intermetallic V₂AlZn₂ (space group P1) by PBEsol (remark: doubtful: the cell and its end members may not have kept one structure) => ΔE_mix vs. C2/m V₂Al₃ and C2/m V₂Zn₃ 21.7 meV per atom